First-principles data

Formula, Symmetry, Case, Functional, Mean tensile surface stress (τ11 + τ22)/2 [N/m]
Y₃Pd₅ (110), Cmcm, "top layer Pd, then Pd and 2 Y", r²SCAN, 0.7
Ba₄Pt (001), P2/m, "top layer Ba, then Ba and Pt", r2SCAN+rVV10, -0.2
Fe₃Ga₄ (110), C2/m, "top layer a half-occupied layer of Fe, then a half-occupied layer of Fe and Ga", r²SCAN, 1.7
YbPo (100), Fm3̄m, "top layer YbPo, then YbPo", r2SCAN+rVV10, 0.6
Co₂MnGe (111), Fm3̄m, "top layer a half-occupied layer of Mn, then Co", r²SCAN, 1.3
SrRu₂Ge₂ (001), I4/mmm, "top layer a half-occupied layer of Sr, then Ge", r²SCAN, 1.0
D022 HfAl₃ (101), I4/mmm, "top layer a half-occupied layer of Al, then Al and Hf", r²SCAN, 1.3
Gd₂Au₂Sn (100), P4/mbm, "top layer a half-occupied layer of Sn, then Au", r²SCAN, 1.9
ordered HgTe₀.₂₅Se₀.₂₅S₀.₅ (101), I4̄2m, "top layer a half-occupied layer of Te, then Hg", r2SCAN+rVV10, 0.2
Ti₄NiPd (001), P4/mmm, "top layer a half-occupied layer of Pd, then Ti", r²SCAN, 2.4
FeCo₃Ga₂ (101̄0), P3̄m1, "top layer FeCo₂Ga, then Co₂Ga₂", r²SCAN, 1.5
CaCu₃O₄ (100), Pm3̄n, "top layer a half-occupied layer of CaCu₂, then CuO₄", r²SCAN, 1.0
Ba6In5N, R-3c, "(10-14) surface, ending in Ba over Ba and 2 In", r²SCAN, 0.6
TaCo3, R-3m, "(10-11) surface, ending in half a plane of Co over 2 Co and Co", r²SCAN, 2.1
BaCdS₂ (001), Pnma, "top layer S, then Cd", r2SCAN+rVV10, -0.3
Ca2Zn6Ga, P-3m1, "(10-10) surface, ending in Zn over Ca", r²SCAN, -0.7